KNi2PBr [I4mm], at 2 GPa; PBE; density of states N(E) averaged over approximately EF ± 0.2 eV 0.691 states/eV per atom
LiSc2Ga2 [P4/mbm], +2.4% biaxial strain in the (100) plane; r2SCAN+rVV10 (remark: doubtful: the k-mesh, or the interpolation on it, may be too coarse); density of states N(E) averaged over approximately EF ± 0.2 eV 0.712 states/eV per atom
Sn2SbNbO6 [Pmm2], on the lattice of Pb2SbNbO6; PBE; density of states N(E) averaged over approximately EF ± 0.2 eV 0.229 states/eV per atom
hcp La [P6_3/mmc]; r2SCAN+rVV10; density of states N(E) averaged over approximately EF ± 0.2 eV 1.741 states/eV per atom
Mn2CoNi [P4/mmm]; PBE; density of states N(E) averaged over approximately EF ± 0.2 eV 0.729 states/eV per atom; spin polarisation of the electronic states near the Fermi level 45.90 %; largest atomic spin magnetic moment 3.286 Bohr magnetons; free-carrier plasma energy averaged over all directions 4.414 eV; ħω_p,ab 4.504 eV; Drude ħω_p (c-axis component) 4.230 eV
Hf2MoN3 [Immm], at 12 GPa; revPBE; density of states N(E) averaged over approximately EF ± 0.2 eV 0.369 states/eV per atom
TaRu2Al [P4/mmm]; PBE; density of states N(E) averaged over approximately EF ± 0.2 eV 0.234 states/eV per atom; Fermi velocity averaged over the Fermi surface 4.618 10⁵ m/s
Sc2AgGeN4 [P-6m2], +2.25% shear strain between [0001] and [11-20]; PBE (remark: doubtful); density of states N(E) averaged over approximately EF ± 0.2 eV 0.218 states/eV per atom
A15 Mo3Ga, +2% biaxial strain in the (001) plane, other dimensions held; LDA; density of states N(E) averaged over approximately EF ± 0.2 eV 0.500 states/eV per atom
CsCl-type LaHg [Pm-3m], +3% biaxial strain in the (001) plane; r2SCAN; density of states N(E) averaged over approximately EF ± 0.2 eV 1.317 states/eV per atom; Fermi velocity averaged over the Fermi surface 3.433 10⁵ m/s; ⟨σ∥⟩ (tension positive) 1.148 GPa
rock-salt VC [Fm-3m], -0.8% biaxial strain in the (001) plane; r2SCAN; density of states N(E) averaged over approximately EF ± 0.2 eV 0.530 states/eV per atom; Fermi velocity averaged over the Fermi surface 4.935 10⁵ m/s; total energy per atom referenced to zero strain 2.781 meV/atom; ⟨σ∥⟩ (tension positive) -6.206 GPa
Hf2ZrSe4Te2 [P3m1]; WC; density of states N(E) averaged over approximately EF ± 0.2 eV 0.206 states/eV per atom
Bi2RuScO6 [R3], on the lattice of Bi2RuFeO6; PBEsol; density of states N(E) averaged over approximately EF ± 0.2 eV 0.400 states/eV per atom; spin polarisation of the electronic states near the Fermi level -83.00 %; largest atomic spin magnetic moment 0.724 Bohr magnetons
WAsI [P-6m2]; r2SCAN+rVV10; density of states N(E) averaged over approximately EF ± 0.2 eV 0.889 states/eV per atom
RuAg [Cmmm], at 3 GPa; PBE; density of states N(E) averaged over approximately EF ± 0.2 eV 1.263 states/eV per atom; Fermi velocity averaged over the Fermi surface 3.814 10⁵ m/s; spin polarisation of the electronic states near the Fermi level 3.99 %; largest atomic spin magnetic moment 0.489 Bohr magnetons
TiNbCu4 [F-43m], +3% biaxial strain in the (001) plane; PBE; density of states N(E) averaged over approximately EF ± 0.2 eV 1.644 states/eV per atom
Cs2TlMnCl6 [Fm-3m]; vdW-DF-C09; density of states N(E) averaged over approximately EF ± 0.2 eV 0.209 states/eV per atom; spin polarisation of the electronic states near the Fermi level 100 %; largest atomic spin magnetic moment 3.833 Bohr magnetons
CaWO3 [Pm-3m]; PBEsol; density of states N(E) averaged over approximately EF ± 0.2 eV 0.320 states/eV per atom
Ru6CN2 [P312], on the lattice of Ta6CN2; PBE; density of states N(E) averaged over approximately EF ± 0.2 eV 1.323 states/eV per atom
Sc3YN [Pm-3m], on the lattice of Sc3InN; r2SCAN; density of states N(E) averaged over approximately EF ± 0.2 eV 1.471 states/eV per atom
LaYCu2Sb4 [P4mm], +2.4% uniaxial strain along [100], other dimensions held; r2SCAN+rVV10; density of states N(E) averaged over approximately EF ± 0.2 eV 0.314 states/eV per atom
MoReSe2Te2 [P3m1]; LDA (VWN); density of states N(E) averaged over approximately EF ± 0.2 eV 0.623 states/eV per atom
Zr4Al2CN [P-3m1], on the lattice of Ti4Al2CN; rev-vdW-DF2; density of states N(E) averaged over approximately EF ± 0.2 eV 0.434 states/eV per atom
AuCuIn2Sn4 [P-3m1], -2.4% biaxial strain in the (10-10) plane, other dimensions held; PBEsol; density of states N(E) averaged over approximately EF ± 0.2 eV 0.355 states/eV per atom; total energy per atom referenced to zero strain 11.76 meV/atom; ⟨σ∥⟩ (tension positive) -3.294 GPa
TiCoSi [P-62m], +1.5% uniaxial strain along [0001], other dimensions held; optB88-vdW; density of states N(E) averaged over approximately EF ± 0.2 eV 0.707 states/eV per atom
CuGaF4 [Cmmm]; PBE (remark: doubtful); density of states N(E) averaged over approximately EF ± 0.2 eV 0.210 states/eV per atom
GeS [F-43m], at 2 GPa; PBEsol; density of states N(E) averaged over approximately EF ± 0.2 eV 0.261 states/eV per atom; Fermi velocity averaged over the Fermi surface 4.320 10⁵ m/s; ΔH relative to the NaCl-type structure 457.8 meV/atom
AuCuIn [P3m1]; r2SCAN; density of states N(E) averaged over approximately EF ± 0.2 eV 0.304 states/eV per atom; Fermi velocity averaged over the Fermi surface 10.45 10⁵ m/s
InAuO [Cmme], at 9 GPa; PBE+D3; density of states N(E) averaged over approximately EF ± 0.2 eV 0.122 states/eV per atom
Na6ZnSn2 [C2/m]; SCAN; density of states N(E) averaged over approximately EF ± 0.2 eV 0.070 states/eV per atom
Ag [Fm-3m]; PBEsol+SOC (remark: doubtful); density of states N(E) averaged over approximately EF ± 0.2 eV 0.277 states/eV per atom
CdPbSn [Fmmm]; LDA (VWN); density of states N(E) averaged over approximately EF ± 0.2 eV 0.445 states/eV per atom